* monoclinic V(SO₄)₂ in C2/m: r2SCAN+U+rVV10 shifted to the HSE06 gap onset of direct absorption at 1 per μm 3.22 eV, theoretical onset above band gap 0.18 eV, onset of direct absorption at 10 per μm 3.55 eV, direct absorption at 589 nm 0.00 per μm, efficiency of an ideal solar cell 0.5 μm thick by direct absorption 3.0 %
* orthorhombic NaPbCl₃ in Cmcm: r2SCAN shifted to the HSE06 gap + SOC onset of direct absorption at 1 per μm 3.83 eV, theoretical onset above band gap 0.31 eV, onset of direct absorption at 10 per μm 4.04 eV, direct absorption at 589 nm 0.00 per μm, efficiency of an ideal solar cell 0.5 μm thick by direct absorption 0.2 %
* monoclinic C₁₃H₁₀FNO in P2₁: r2SCAN+rVV10 shifted to the HSE06 gap onset of direct absorption at 1 per μm 3.77 eV, theoretical onset above band gap 0.17 eV, onset of direct absorption at 10 per μm 3.81 eV, direct absorption at 589 nm 0.00 per μm, efficiency of an ideal solar cell 0.5 μm thick by direct absorption 0.3 %
* rhombohedral Li₃Tl₃ZnBr₈ in R3̄m: r2SCAN+rVV10 shifted to the HSE06 gap onset of direct absorption at 1 per μm 3.94 eV, theoretical onset above band gap 1.32 eV, onset of direct absorption at 10 per μm 4.23 eV, direct absorption at 589 nm 0.00 per μm, efficiency of an ideal solar cell 0.5 μm thick by direct absorption 0.1 %
* rhombohedral CsPaF₆ in R3̄: r2SCAN shifted to the HSE06 gap + SOC onset of direct absorption at 1 per μm 7.17 eV, theoretical onset above band gap 0.74 eV, onset of direct absorption at 10 per μm 7.93 eV, direct absorption at 589 nm 0.00 per μm, efficiency of an ideal solar cell 0.5 μm thick by direct absorption 0.0 %
* FeHCl4 in P21/m: r2SCAN+U+rVV10 shifted to the HSE06 gap onset of direct absorption at 1 per μm 3.33 eV, theoretical onset above band gap 0.06 eV, onset of direct absorption at 10 per μm 3.56 eV, direct absorption at 589 nm 0.00 per μm, efficiency of an ideal solar cell 0.5 μm thick by direct absorption 2.1 %
* triclinic Mg₂B₂O₅ in P1: r2SCAN shifted to the HSE06 gap onset of direct absorption at 1 per μm 7.26 eV, theoretical onset above band gap 0.74 eV, onset of direct absorption at 10 per μm 8.53 eV, direct absorption at 589 nm 0.00 per μm, efficiency of an ideal solar cell 0.5 μm thick by direct absorption 0.0 %
* LiGdCl4 in I41/a: r2SCAN shifted to the HSE06 gap onset of direct absorption at 1 per μm 5.85 eV, theoretical onset above band gap 0.06 eV, onset of direct absorption at 10 per μm 5.97 eV, direct absorption at 589 nm 0.00 per μm, efficiency of an ideal solar cell 0.5 μm thick by direct absorption 0.0 %
* monoclinic C₆H₈Cl₂N₄S₂ in P2₁/c: r2SCAN+rVV10 shifted to the HSE06 gap onset of direct absorption at 1 per μm 3.73 eV, theoretical onset above band gap 0.22 eV, onset of direct absorption at 10 per μm 3.75 eV, direct absorption at 589 nm 0.00 per μm, efficiency of an ideal solar cell 0.5 μm thick by direct absorption 0.4 %
* Sc(HCO2)3 in R-3c: r2SCAN+rVV10 shifted to the HSE06 gap onset of direct absorption at 1 per μm 5.81 eV, theoretical onset above band gap 0.26 eV, onset of direct absorption at 10 per μm 6.08 eV, direct absorption at 589 nm 0.00 per μm, efficiency of an ideal solar cell 0.5 μm thick by direct absorption 0.0 %
* trigonal Cs₃At₂Br in P3̄m1: r2SCAN shifted to the HSE06 gap + SOC onset of direct absorption at 1 per μm 3.54 eV, theoretical onset above band gap 0.09 eV, onset of direct absorption at 10 per μm 4.40 eV, direct absorption at 589 nm 0.00 per μm, efficiency of an ideal solar cell 0.5 μm thick by direct absorption 1.2 %
* monoclinic Cs₃Zr₂P₅S₁₈ in Cc: r2SCAN+rVV10 shifted to the HSE06 gap onset of direct absorption at 1 per μm 3.00 eV, theoretical onset above band gap 0.09 eV, onset of direct absorption at 10 per μm 3.54 eV, direct absorption at 589 nm 0.00 per μm, efficiency of an ideal solar cell 0.5 μm thick by direct absorption 4.7 %
* triclinic C₉H₉ClCuN₅ in P1̄: r2SCAN+rVV10 shifted to the HSE06 gap onset of direct absorption at 1 per μm 3.99 eV, theoretical onset above band gap 0.20 eV, onset of direct absorption at 10 per μm 4.81 eV, direct absorption at 589 nm 0.00 per μm, efficiency of an ideal solar cell 0.5 μm thick by direct absorption 0.0 %
* tetragonal Zn₂PtO₄ in P4₃22: r2SCAN shifted to the HSE06 gap onset of direct absorption at 1 per μm 3.79 eV, theoretical onset above band gap 0.28 eV, onset of direct absorption at 10 per μm 4.07 eV, direct absorption at 589 nm 0.00 per μm, efficiency of an ideal solar cell 0.5 μm thick by direct absorption 0.5 %
* monoclinic C₆H₆Br₂Cl₂CuN₄ in P2₁/c: r2SCAN+rVV10 shifted to the HSE06 gap onset of direct absorption at 1 per μm 3.20 eV, theoretical onset above band gap 0.21 eV, onset of direct absorption at 10 per μm 4.89 eV, direct absorption at 589 nm 0.00 per μm, efficiency of an ideal solar cell 0.5 μm thick by direct absorption 1.9 %
* monoclinic BaEu(CN₂)Br₂ in Cm: r2SCAN shifted to the HSE06 gap onset of direct absorption at 1 per μm 3.37 eV, theoretical onset above band gap 0.26 eV, onset of direct absorption at 10 per μm 3.55 eV, direct absorption at 589 nm 0.00 per μm, efficiency of an ideal solar cell 0.5 μm thick by direct absorption 1.8 %
* InTaF6 in R-3m: r2SCAN shifted to the HSE06 gap onset of direct absorption at 1 per μm 4.95 eV, theoretical onset above band gap 0.14 eV, onset of direct absorption at 10 per μm 5.17 eV, direct absorption at 589 nm 0.00 per μm, efficiency of an ideal solar cell 0.5 μm thick by direct absorption 0.0 %
* monoclinic CdH₂Cl₂ in C2/m: r2SCAN+rVV10 shifted to the HSE06 gap onset of direct absorption at 1 per μm 5.91 eV, theoretical onset above band gap 0.40 eV, onset of direct absorption at 10 per μm 6.17 eV, direct absorption at 589 nm 0.00 per μm, efficiency of an ideal solar cell 0.5 μm thick by direct absorption 0.0 %
* trigonal CaGaNpCl₆ in P3̄1c: r2SCAN+rVV10 shifted to the HSE06 gap onset of direct absorption at 1 per μm 4.76 eV, theoretical onset above band gap 0.90 eV, onset of direct absorption at 10 per μm 4.91 eV, direct absorption at 589 nm 0.00 per μm, efficiency of an ideal solar cell 0.5 μm thick by direct absorption 0.1 %
* Ag2Mg3Br8 in C2/m: r2SCAN+rVV10 shifted to the HSE06 gap onset of direct absorption at 1 per μm 4.26 eV, theoretical onset above band gap 0.08 eV, onset of direct absorption at 10 per μm 4.99 eV, direct absorption at 589 nm 0.00 per μm, efficiency of an ideal solar cell 0.5 μm thick by direct absorption 0.0 %
* monoclinic ZrTiO₄ in P2₁/c: r2SCAN shifted to the HSE06 gap onset of direct absorption at 1 per μm 4.21 eV, theoretical onset above band gap 0.50 eV, onset of direct absorption at 10 per μm 4.55 eV, direct absorption at 589 nm 0.00 per μm, efficiency of an ideal solar cell 0.5 μm thick by direct absorption 0.0 %
* tetragonal Cs₂TaSeCl₅ in I4mm: r2SCAN+rVV10 shifted to the HSE06 gap onset of direct absorption at 1 per μm 3.42 eV, theoretical onset above band gap 0.53 eV, onset of direct absorption at 10 per μm 3.47 eV, direct absorption at 589 nm 0.00 per μm, efficiency of an ideal solar cell 0.5 μm thick by direct absorption 2.2 %
* monoclinic Li₆FeV(CO₃)₂(PO₄)₂ in Pm: r2SCAN+U shifted to the HSE06 gap onset of direct absorption at 1 per μm 4.53 eV, theoretical onset above band gap 1.17 eV, onset of direct absorption at 10 per μm 6.67 eV, direct absorption at 589 nm 0.00 per μm, efficiency of an ideal solar cell 0.5 μm thick by direct absorption 0.1 %
* monoclinic K₂Ca₆Si₄O₁₅ in P2/c: r2SCAN shifted to the HSE06 gap onset of direct absorption at 1 per μm 7.09 eV, theoretical onset above band gap 0.43 eV, onset of direct absorption at 10 per μm 7.68 eV, direct absorption at 589 nm 0.00 per μm, efficiency of an ideal solar cell 0.5 μm thick by direct absorption 0.0 %